Calculated properties

Compound	System	Functional	Remark	Result
pristine (0001) facet of hexagonal-phase La2O3	O atom (bonded to H and C, and to La of the surface; donating an H bond to O) of intact adsorbed iPrOH, coverage 0.83 per nm²	HSE06 ΔSCF on r2SCAN+rVV10 geometries	its lab check passed, but had no case like this; a little less sure, as it converged slowly	O 1s BE (vs. E_vac of the adsorbate-free surface, one-point calibration to experiment) 536.71 eV
hydroxylated (0001) slab of wurtzite ZnO (bridging OH: 5.6 nm⁻²)	surface O atom (bonded to H and 3 Zn; 0.1 Å above the adsorbate-free surface's top heavy atom) beside intact adsorbed iPrOH, coverage 0.92 per nm²	PBEsol ΔSCF on r2SCAN+rVV10 geometries	the slab has an unscreened polarization field; the slab's own field lowers the top's lines by roughly 0.2 eV against the substrate's; at best metastable, as a reacted form is lower; a bond of the surface opens	O 1s BE (vs. E_vac of the adsorbate-free surface, one-point calibration to experiment) 534.53 eV; binding energy offset of the oxygen 1s photoemission peak from the substrate's own peak 1.00 eV
Al2O3 (amorphous, 7.2 surface OH per nm²)	surface O atom (bonded to Al, and to N of the adsorbate; 0.5 Å below the adsorbate-free surface's top heavy atom) beside reacted atomic N (turned into NH (with H from the slab, on O)), coverage 0.90 per nm²	HSE06 ΔSCF on r2SCAN+rVV10 geometries	its lab check passed, but had no case like this; one small patch, and a learned potential made the glass; the surface is metastable, as it has a lower form; other products may be lower	O 1s BE (vs. E_vac of the adsorbate-free surface, one-point calibration to experiment) 537.70 eV; binding energy offset of the oxygen 1s photoemission peak from the substrate's own peak 1.71 eV
orthorhombic Hf0.5Zr0.5O2 between TiN(111) electrodes with 5.6 more O per nm²	O atom (bonded to 1 Ti at 1.91 Å and 2 Zr at 2.01 to 2.13 Å; 2.5 Å from the defect's centre; 1.9 Å into the orthorhombic Hf0.5Zr0.5O2 from the electrode's outer plane that the polarization points away from) at interstitial O (1.5 Å into the orthorhombic Hf0.5Zr0.5O2 from the electrode's outer plane that the polarization points away from) in a stack	LAK ΔSCF on r2SCAN geometries	atoms' shifts narrowly missed their lab check; one small model of the interface; the oxide has a head-to-head domain wall; includes a wider rearrangement of the stack; atoms move off their sites; the oxide's binding energies are probably too high	O 1s CEBE (zero at E_F, scale calibrated to one measured line) 530.13 eV
SiO2(101) (α-cristobalite, single SiOH: 4.9 nm⁻²)	surface O atom (bonded to Si, and to Mg of the adsorbate; 0.3 Å below the adsorbate-free surface's top heavy atom) beside the adsorbed product of the step O-Mg(C5H5)* + O3 → O-Mg(C5H5O3)* (earlier: MgCp2 binds at O-H and loses Cp as CpH), coverage 0.61 per nm²	r2SCAN ΔSCF on r2SCAN+rVV10 geometries	its lab check passed, but had no case like this; the product may have lower forms	O 1s BE (vs. E_vac of the adsorbate-free surface, one-point calibration to experiment) 535.73 eV; binding energy offset of the oxygen 1s photoemission peak from the substrate's own peak -2.24 eV; initial-state contribution to the substrate-referenced oxygen 1s binding-energy shift -2.01 eV; final-state contribution to the O 1s core-level shift relative to the substrate peak -0.23 eV
pristine β-Ga2O3(010)	surface O atom (bonded to Ga, and to W of the adsorbate; 0.7 Å above the adsorbate-free surface's top heavy atom) beside reacted WF6 (split into F5W (on Ga and O) and F (on Ga)), coverage 0.73 per nm²	PBEsol ΔSCF on r2SCAN+rVV10 geometries	its lab check passed, but had no case like this; the surface is metastable, as it has a lower form; other products may be lower	O 1s BE (vs. E_vac of the adsorbate-free surface, one-point calibration to experiment) 537.42 eV; binding energy offset of the oxygen 1s photoemission peak from the substrate's own peak 0.99 eV
hydroxylated (001) face of monoclinic-phase ZrO2 bearing 7.5 bridging OH groups per square nanometer	O atom (in C7H12HfNO; bonded to H and Hf, and to Zr of the surface) of the adsorbed product of the step O-Hf(C5H5)(NMe2)2* + H2O → O-Hf(C5H5)(NMe2)(OH)* + HNMe2 (earlier: HfCp(NMe2)3 binds at O-H and loses NMe2 as HNMe2), coverage 0.93 per nm²	r2SCAN ΔSCF on r2SCAN+rVV10 geometries	its lab check passed, but had no case like this; the product may have lower forms	O 1s BE (vs. E_vac of the adsorbate-free surface, one-point calibration to experiment) 536.81 eV; binding energy offset of the oxygen 1s photoemission peak from the substrate's own peak 1.79 eV; initial-state contribution to the substrate-referenced oxygen 1s binding-energy shift 0.64 eV; final-state contribution to the O 1s core-level shift relative to the substrate peak 1.15 eV
pristine rutile SnO2(110)	surface O atom (bonded to H and 2 Sn; level with the adsorbate-free surface's top heavy atom) beside reacted hexafluoroacetylacetone (enol) (split into C5HF6O2 (on Sn) and H (on O)), coverage 0.78 per nm²	r2SCAN ΔSCF on r2SCAN+rVV10 geometries	its lab check passed, but had no case like this; other products may be lower	O 1s BE (vs. E_vac of the adsorbate-free surface, one-point calibration to experiment) 538.64 eV; binding energy offset of the oxygen 1s photoemission peak from the substrate's own peak 1.70 eV; initial-state contribution to the substrate-referenced oxygen 1s binding-energy shift 0.66 eV; final-state contribution to the O 1s core-level shift relative to the substrate peak 1.04 eV
clean Cu(100) surface	O atom (bonded to C; one of 4 alike) of intact adsorbed Mo(CO)6, coverage 0.99 per nm²	RPBE ΔSCF on r2SCAN+rVV10 geometries	its lab check passed, but had no case like this; at best metastable, as a reacted form is lower	binding energy of the O 1s photoemission line (zero at the Fermi level, calibrated using one measured line) 532.66 eV
OH-terminated anatase TiO2(001) (4.7 terminal OH nm⁻²)	surface O atom (bonded to H and Ti, and to Al of the adsorbate; donating an H bond to O; level with the adsorbate-free surface's top heavy atom) beside intact adsorbed AlMe2Cl, coverage 0.78 per nm²	PBEsol ΔSCF on r2SCAN+rVV10 geometries	its lab check passed, but had no case like this; the real surface's full reconstruction is left out; at best metastable, as a reacted form is lower	O 1s BE (vs. E_vac of the adsorbate-free surface, one-point calibration to experiment) 536.98 eV; binding energy offset of the oxygen 1s photoemission peak from the substrate's own peak 1.29 eV
InGaZnO4 (amorphous, 6.9 surface OH per nm²)	surface O atom (bonded to Ga, and to Ti of the adsorbate; 0.3 Å below the adsorbate-free surface's top heavy atom; one of 2 alike) beside the adsorbed product of the step O-H* + O-Ti(OiPr)3* → (O)2Ti(OiPr)2* + iPrOH (earlier: Ti(OiPr)4 binds at O-H and loses OiPr as iPrOH), coverage 0.86 per nm²	r2SCAN ΔSCF on r2SCAN+rVV10 geometries	its lab check passed, but had no case like this; one small patch, and a learned potential made the glass; the surface is metastable, as it has a lower form; the product may have lower forms	O 1s BE (vs. E_vac of the adsorbate-free surface, one-point calibration to experiment) 535.08 eV; binding energy offset of the oxygen 1s photoemission peak from the substrate's own peak 0.53 eV; initial-state contribution to the substrate-referenced oxygen 1s binding-energy shift 0.18 eV; final-state contribution to the O 1s core-level shift relative to the substrate peak 0.35 eV
Si(100)-(2×1):H,NH2 with one of each on every dimer and all NH2 along the same edge of the row	O atom (in CO2; bonded to C, and to Si of the surface) of reacted CO2 (inserted into a surface Si-Si bond), coverage 0.85 per nm²	r2SCAN ΔSCF on r2SCAN+rVV10 geometries	other products may be lower	O 1s BE (vs. E_vac of the adsorbate-free surface, one-point calibration to experiment) 536.26 eV